DFT results

| formula | case | functional | remark | lowest segregation energy, referenced to an interstitial site in bulk Ir (negative values favour segregation) [eV] |
|---|---|---|---|---|
| B at the Σ5 (001) twist boundary in face-centred cubic Ir | one solute per 0.74 nm² of boundary area | DFT (r2SCAN) | this method missed its lab check | -1.37 |